At the r²SCAN level, CuZn3InS5 [No. 1] shows a largest longitudinal piezoelectric stress constant of 0.24 C/m², an effective d33 along the optimum direction of 2.7 pC/N, a highest piezoelectric d constant for shear deformation of 4.5 pC/N, a magnitude of the hydrostatic piezoelectric strain constant of 0.7 pC/N, a largest longitudinal open-circuit electric field per unit uniaxial stress of 31.6 mV m/N and a largest squared electromechanical coupling coefficient for thickness vibration of 0.5 %.

At the r²SCAN level, Zr3SiO8 [No. 121] shows a largest longitudinal piezoelectric stress constant of 2.62 C/m², a magnitude of the hydrostatic piezoelectric strain constant of 0.0 pC/N, a largest longitudinal open-circuit electric field per unit uniaxial stress of 208 mV m/N, a largest squared electromechanical coupling coefficient for thickness vibration of 11.6 %, a k²_max (thickness-shear mode) of 85.5 % and a highest transverse thin-film piezoelectric coefficient e31,f of 9.99 C/m².

According to r²SCAN, LaScMoO6 [No. 149] has a largest longitudinal piezoelectric stress constant of 0.79 C/m², an effective d33 along the optimum direction of 3.5 pC/N, a highest piezoelectric d constant for shear deformation of 20.1 pC/N, a magnitude of the hydrostatic piezoelectric strain constant of 0.0 pC/N, a largest longitudinal open-circuit electric field per unit uniaxial stress of 10.4 mV m/N and a largest squared electromechanical coupling coefficient for thickness vibration of 0.8 %.

At the r²SCAN level, tetragonal perovskite TiSnO3 [P4mm] shows a largest longitudinal piezoelectric stress constant of 4.39 C/m², an effective d33 along the optimum direction of 73.7 pC/N, a highest piezoelectric d constant for shear deformation of 175 pC/N, a magnitude of the hydrostatic piezoelectric strain constant of 28.7 pC/N, a largest longitudinal open-circuit electric field per unit uniaxial stress of 186 mV m/N and a largest squared electromechanical coupling coefficient for thickness vibration of 34.6 %.